formula & space group & functional & result \\
\hline
intermetallic V2CrNi & P4/mmm & r2SCAN & unscreened Drude ħω_p 3.82 eV; lowest principal unscreened plasma frequency 3.37 eV; lowest bulk plasmon energy 15.75 eV; total solar absorptance of an opaque surface 40 %; visible light transmittance of a 10 nm film 16 %; width of the hyperbolic frequency range 0.00 eV \\
Rh3SiB & P21/m & r2SCAN & modulus of elasticity in shear 65.3 GPa; elastic modulus (E) 179 GPa; Poisson's ratio 0.37; mass per unit volume 9.61 g/cm^3; bulk modulus B 232 GPa; Ranganathan–Ostoja-Starzewski anisotropy index 2.5 \\